Calculations on ScHfAg6 (Pmm2) with r2SCAN yield a reflectivity at 450 nm of 44 %, a reflectivity at 550 nm of 53 %, a reflectivity at 633 nm of 56 % and a reflectivity at 650 nm of 56 %. With r2SCAN+rVV10, we obtain for C8H12Cl2N6O4 (C2/c) an average Bader volume per C atom of 6.6 Å^3, an average Bader volume per H atom of 2.6 Å^3, an average Bader volume per O atom of 15.9 Å^3, an average Bader volume per N atom of 15.4 Å^3 and an average Bader volume per Cl atom of 24.8 Å^3. With r2SCAN, we obtain for tetragonal InPt$_4$La$_2$Sb$_3$ (P-4m2) a DOS at E$_F$ with SOC of 0.37 per eV per atom. With r2SCAN+rVV10, we obtain for monoclinic SnBa$_2$S$_4$ (P2$_1$/c) an electric field gradient (EFG) V$_{zz}$ at tin nuclei of -4.16 ×10²¹ V/m² and a Sn quadrupolar asymmetry parameter η$_Q$ of 0.26. Calculations on tetragonal Mo$_6$TaTi (P4/mmm) with r2SCAN yield an ε$_1$ at 633 nm of -2.5 and an optical dielectric constant (imaginary part, 633 nm) of 27. Calculations on KIn5Cl6 (C2/m) with r2SCAN+rVV10 yield a formation energy from the elements of -1.16 eV per atom. With r2SCAN+rVV10, we obtain for monoclinic NiCa$_3$Sb$_3$ (C2/m) an electric field gradient (EFG) V$_{zz}$ at nickel nuclei of 1.45 ×10²¹ V/m², a Ni quadrupolar asymmetry parameter η$_Q$ of 0.11, an abs(C$_Q$) for Ni of 5.67 MHz and a highest NQR transition frequency for Ni of 2.84 MHz. Calculations on monoclinic Pt$_5$Ni$_5$Co$_2$ (C2/m) with r2SCAN yield a second-order elastic constant C$_{11}$ of 330 GPa, a second-order elastic constant C$_{12}$ of 201 GPa, a second-order elastic constant C$_{13}$ of 176 GPa, a second-order elastic constant C$_{22}$ of 300 GPa, a second-order elastic constant C$_{23}$ of 189 GPa and a second-order elastic constant C$_{33}$ of 323 GPa. Calculations on orthorhombic SnSc$_3$N (Cmmm) with r2SCAN yield a 2p orbital population per N atom (occupied states) of 4.2 and a mean energy of the filled nitrogen 2p states measured from the Fermi level of -4.55 eV. With r2SCAN, we obtain for monoclinic CaS$_2$C$_2$N$_2$ (C2/c) a second-order elastic constant C$_{44}$ of 25.5 GPa, a second-order elastic constant C$_{55}$ of 18.4 GPa, a second-order elastic constant C$_{66}$ of 31.0 GPa, a second-order elastic constant C$_{15}$ of -7.4 GPa, a second-order elastic constant C$_{25}$ of -10.5 GPa and a second-order elastic constant C$_{35}$ of -5.0 GPa. With r2SCAN, we obtain for Bi12AlO20 (I23, #197) an unscreened free-electron (Drude) plasma energy of 1.03 eV, a first (lowest) plasmon energy of 0.57 eV, a spectral width of the transmission window above the plasmon of 0.00 eV, a solar absorptance of an opaque sample of 83 %, a luminous transmittance of a 10 nm thick film of 91 % and an average imaginary part of the interband relative permittivity (800–2500 nm) of 0.71. With r2SCAN, we obtain for trigonal Zr$_2$ScN$_3$ (P-3m1) a rigidity modulus of 169 GPa, a Young's modulus (Y) of 412 GPa, a Poisson ratio of 0.22, a D$_{calc}$ of 6.30 g/cm3, an inverse volume compressibility of 246 GPa and a universal elastic anisotropy (A$_U$) of 0.06. With r2SCAN+rVV10, we obtain for rhombohedral ZnMgCs$_2$Cl$_6$ (R-3m) a valence-band hole effective mass within the ab plane of 2.8 m_e and a m$_h$* along c of 5.3 m_e. With r2SCAN+rVV10, we obtain for monoclinic ordered NbTe$_{0.5}$S$_{1.5}$ (Pm) a hole density-of-states effective mass of 8.4 m_e, an effective density of states for holes at T = 300 K of 6.1e+20 cm⁻³ and an energy separation to the next valence band of the same spin of 0.01 eV. Calculations on orthorhombic Ni$_3$La$_2$Si$_6$ (Cmmm) with r2SCAN yield a reflectivity at 450 nm of 46 %, a reflectivity at 550 nm of 48 %, a reflectivity at 633 nm of 47 % and a reflectivity at 650 nm of 47 %. Calculations on triclinic C$_{24}$H$_{36}$N$_2$O$_6$ (P-1) with r2SCAN+rVV10 yield a 2p orbital population per N atom (occupied states) of 3.9 and a normalized first moment of the occupied N 2p projected density of states about the VBM of -7.25 eV.